- Cu3Ni2 (space group R-3m, No. 166), (10-11) slab, film 6.4 angstroms in thickness: GGA-PBE work function 4.74 eV
- Al2In2P3As (space group Amm2, No. 38): GGA-PBE theoretical widest gap near the Fermi level 1.217 eV, theoretical gap between filled and empty levels 1.217 eV
- PbS, (110) surface slab, about 8 Å thick, with zinc in place of the outermost lead: HSE theoretical band gap 1.28 eV
- AlMnO3 (space group P-1, No. 2), F_O (site 2 of 3), on 1 of 18 sublattice sites: r²SCAN lattice constant a 4.799 Å, lattice constant b 4.934 Å, lattice constant c 5.182 Å, mean distance from the doped site to its 3 nearest neighbours 1.988 Å, change in volume per atom 1.569 %